compound  symmetry  theory  theoretical energy gap [eV]
C9H10F6O5  No. 4  hybrid DFT (HSE06)  6.60
BaGe2PdSn  No. 107  hybrid DFT (HSE06)  0.00
C6CoCs2LiN6  No. 225  DFT (r2SCAN)  4.80
Ba2Mg2As3  C2/m  hybrid DFT (HSE06)  0.89
BiCuO3  No. 14  hybrid DFT (HSE06)  1.77
Se3Ti2  No. 9  hybrid DFT (HSE06)  0.72
HfPd6Sn  No. 123  DFT (r2SCAN)  0.00
AgF5Ni  No. 15  hybrid DFT (HSE06)  1.48
Rb2Mg2BiSb  P4mm  hybrid DFT (HSE06)  1.39
Cl6CrGd  No. 5  hybrid DFT (HSE06)  4.02
BaBi2PtRh  No. 11  r²SCAN+rVV10  0.00
AcO4P  No. 14  hybrid DFT (HSE06)  7.48
CoFeGe2La  No. 119  hybrid DFT (HSE06)  0.00
CaO6Pt2  No. 162  hybrid DFT (HSE06)  0.00
AsPt2SbSc2  No. 6  hybrid DFT (HSE06)  0.42
Al3Ba5In2Sn  No. 187  DFT (r2SCAN)  0.00
BeCuF5  No. 15  hybrid DFT (HSE06)  3.90
CoFeMg14O16  No. 123  hybrid DFT (HSE06)  3.30
MoO6ScSr2  No. 12  hybrid DFT (HSE06)  1.30
TlAgPu2Br8  P2/m  r²SCAN+rVV10  1.06
MnNi3Se4  No. 215  hybrid DFT (HSE06)  0.00
K2Co2(SO4)3  P212121  hybrid DFT (HSE06)  4.71
BaLaCdNbO6  P1  DFT (r2SCAN)  3.64
AgCFeY2  No. 123  DFT (r2SCAN)  0.00
C18H14Cl2N2O2  P-1  hybrid DFT (HSE06)  4.20
Be2O7V2  No. 15  DFT (r2SCAN)  3.21
K3O3Sb  No. 198  hybrid DFT (HSE06)  4.41
Br8Ga2InU  No. 10  hybrid DFT (HSE06)  1.04
AuInSe2  No. 113  hybrid DFT (HSE06)  2.40
OsSbTe  P21/c  hybrid DFT (HSE06)  1.45
Rh5Ir3  Pmm2  DFT (r2SCAN)  0.00
AuSTl  No. 51  hybrid DFT (HSE06)  0.23